{"formula": "Mo2O4(P2O7)", "sg": "Pnma, no. 62", "xc": "r2SCAN meta-GGA", "net spin moment [μB/atom]": 0.0}
{"formula": "BaAg2", "sg": "Imma, no. 74", "xc": "r2SCAN meta-GGA", "net spin moment [μB/atom]": 0.0}
{"formula": "Ta2CTe2", "sg": "P-3m1, no. 164", "xc": "vdW-DF-cx", "net spin moment [μB/atom]": 0.0}
{"formula": "Ti2MoPd", "sg": "P4/mmm, no. 123", "xc": "r²SCAN+rVV10", "net spin moment [μB/atom]": 0.0}
{"formula": "CaNi2P2", "sg": "I4/mmm", "xc": "r²SCAN+rVV10", "net spin moment [μB/atom]": 0.0}
{"formula": "LaNiB3O7", "sg": "Cmme", "xc": "r2SCAN meta-GGA", "net spin moment [μB/atom]": 0.0}
{"formula": "Li17RhTa18O36", "sg": "P-3m1, no. 164", "xc": "r2SCAN meta-GGA", "remark": "the magnetic order is undecided", "net spin moment [μB/atom]": 0.0}
{"formula": "Dy3Ag6Sn5", "sg": "Immm, no. 71", "xc": "r²SCAN+rVV10", "remark": "4f moments left out", "net spin moment [μB/atom]": 0.0}